First-principles data

r2SCAN+rVV10 predicts that Br6NaTlZn2 (C2/c, #15) has a calculated minimum direct band gap of 3.80 eV and a calculated band gap with SOC of 3.53 eV.
HSE06 hybrid DFT gives SrCu3O4 (Pm-3n) a calculated minimum direct band gap of 2.66 eV.
HSE06 hybrid DFT gives LaNbO6Te (P-1, #2) a calculated minimum direct band gap of 4.89 eV, a calculated band gap with SOC of 4.81 eV and a calculated Eg^dir (with SOC) of 4.86 eV.
HSE06 hybrid DFT gives C26H16N4O4 (P-1) a calculated minimum direct band gap of 2.41 eV and a calculated band gap with SOC of 2.41 eV.
HSE06 hybrid DFT gives O5PaRbV (C2/c, #15) a calculated minimum direct band gap of 2.35 eV and a calculated band gap with SOC of 2.24 eV.
HSE06 hybrid DFT gives ordered Rb0.5K1.5S (Pmc21, #26) a calculated minimum direct band gap of 3.41 eV and a calculated band gap with SOC of 3.40 eV.
HSE06 hybrid DFT gives ordered Rb0.5K1.5InBr3 (C2/m, #12) a calculated minimum direct band gap of 3.81 eV and a calculated band gap with SOC of 3.77 eV.
HSE06 hybrid DFT predicts that AgBi(SeO4)2 (I-4) has a calculated minimum direct band gap of 3.87 eV, a calculated band gap with SOC of 2.85 eV and a calculated Eg^dir (with SOC) of 2.87 eV.
HSE06 hybrid DFT predicts that BaGeO6W (P-31c, #163) has a calculated minimum direct band gap of 3.84 eV, a calculated band gap with SOC of 3.81 eV and a calculated Eg^dir (with SOC) of 3.81 eV.
HSE06 hybrid DFT gives CsF12Sc3Tl2 (R-3m, #166) a calculated minimum direct band gap of 6.69 eV, a calculated band gap with SOC of 6.19 eV and a calculated Eg^dir (with SOC) of 6.19 eV.
HSE06 hybrid DFT gives F3FeI (P21/c, #14) a calculated minimum direct band gap of 2.10 eV and a calculated band gap with SOC of 1.93 eV.
HSE06 hybrid DFT predicts that AuBaNpO6 (C2, #5) has a calculated minimum direct band gap of 2.56 eV, a calculated band gap with SOC of 2.24 eV and a calculated Eg^dir (with SOC) of 2.26 eV.
HSE06 hybrid DFT predicts that Ra2CrF6 (Cmce) has a calculated minimum direct band gap of 3.85 eV and a calculated band gap with SOC of 3.74 eV.
In the lab, Bi2S3 (Pnma) shows a smallest direct gap of 1.7 eV (electrodeposited film). In the lab, Bi2S3 (phase not stated) shows a band gap of 1.3 eV (direct, approximate). HSE06 hybrid DFT gives Bi2S3 (C2/m, #12) a calculated minimum direct band gap of 1.29 eV, a calculated band gap with SOC of 0.62 eV and a calculated Eg^dir (with SOC) of 0.74 eV.
HSE06 hybrid DFT gives Fr2NaCeI6 (Fm-3m) a calculated minimum direct band gap of 4.21 eV.
HSE06 hybrid DFT gives La2LiO6W (P21/c, #14) a calculated minimum direct band gap of 1.74 eV.
HSE06 hybrid DFT gives CaMg2O8Rh3 (R3m, #160) a calculated minimum direct band gap of 0.11 eV.
HSE06 hybrid DFT gives C15H13Br2ClN2O3 (P-1, #2) a calculated minimum direct band gap of 3.08 eV and a calculated band gap with SOC of 3.02 eV.
HSE06 hybrid DFT predicts that LaTiSbO6 (P-31c) has a calculated minimum direct band gap of 4.90 eV, a calculated band gap with SOC of 4.82 eV and a calculated Eg^dir (with SOC) of 4.90 eV.
HSE06 hybrid DFT gives C13H17N3O4 (P-1, #2) a calculated minimum direct band gap of 3.24 eV and a calculated band gap with SOC of 3.24 eV.
HSE06 hybrid DFT predicts that AgKS2Zn (Cmme, #67) has a calculated minimum direct band gap of 2.73 eV and a calculated band gap with SOC of 2.73 eV.
HSE06 hybrid DFT gives In2Se4Sr (Fddd, #70) a calculated minimum direct band gap of 2.55 eV and a calculated band gap with SOC of 2.45 eV.
HSE06 hybrid DFT predicts that La3Y13O24 (C2) has a calculated minimum direct band gap of 5.38 eV and a calculated band gap with SOC of 5.20 eV.
HSE06 hybrid DFT gives olivine AsLiNiO4 a calculated minimum direct band gap of 4.96 eV.